Computed values

* rhombohedral BiFeO3 (space group R3c), +4.5% shear strain between [1-100] and [0001]: r2SCAN calculated electronic band gap 1.85 eV
* AlSCl (space group R3m), +0.8% uniaxial strain parallel to [11-20]: HSE06+D3 calculated electronic band gap 4.80 eV